DFT results

formula  symmetry  system  theory  remark  result
orthorhombic SrY2AgAu2In3  No. 38  197Au Mössbauer parameters  r2SCAN  -  quadrupolar splitting for Au 2.77 mm/s; Au-site Vzz 26.1 ×10²¹ V/m²; asymmetry parameter of the electric field gradient at Au 0.07
monoclinic BiSb3Te6  No. 8  hole transport  r²SCAN + spin-orbit coupling  The undoped crystal's own electrons and holes change the coefficient by 10 μV/K or more up to 10¹⁸ per cm³ at 300 K, up to 10¹⁹ at 600 K and up to 10²⁰ at 900 K, and the second set's often at heavier doping and lower temperature too. Those values hang on the gap, and on giving electrons and holes the same relaxation time. r2SCAN usually makes a gap too narrow. HSE06 gives these bands a gap of 0.12 eV  thermoelectric power at 600 K and a carrier density of 1e+21 cm⁻³ 56 μV K⁻¹
KCr4O8  I4/m  -  HSE06  -  largest magnitude of the magnetisation integrated over one Cr-centred atomic sphere 2.27 Bohr magnetons; largest magnitude of the magnetisation integrated over one O-centred atomic sphere 0.30 Bohr magnetons
orthorhombic Cu2MoO4  No. 70  Ta_{Mo} center, in the growth that favours it most  r²SCAN with HSE06 band edges  -  formation energy for EF in the middle of the band gap 1.00 eV